Task: estimate the r²SCAN-L result for C14H30Cl2N4O8 (P1, triclinic) (at 3 GPa).
Answer: theoretical E_gap 4.69 eV